Simulation summary

Compound, Space group, Method, Remark, Result
C15 HfZn2, "Fd-3m, No. 227", r²SCAN+rVV10, -, maximum atomic magnetic moment μ_max 0.60 Bohr magnetons; magnetization 0.25 T; abs(P(EF)) 5 %; energy gain of the FM state over the most stable alternative spin configuration 39 meV per magnetic atom
KZnSn, P63/mmc, r²SCAN+rVV10, -, maximum atomic magnetic moment μ_max 0.12 Bohr magnetons; magnetization 0.07 T; abs(P(EF)) 45 %; energy gain of the FM state over the most stable alternative spin configuration 16 meV per magnetic atom
EuCN2, "Pnma, No. 62", DFT (r2SCAN), -, maximum atomic magnetic moment μ_max 6.74 Bohr magnetons; magnetization 1.27 T; energy gain of the FM state over the most stable alternative spin configuration 5 meV per magnetic atom
Cs2CrCl6, "Fm-3m, No. 225", r²SCAN+U, the magnetic order is undecided, maximum atomic magnetic moment μ_max 2.06 Bohr magnetons; magnetization 0.09 T; energy gain of the FM state over the most stable alternative spin configuration 1 meV per magnetic atom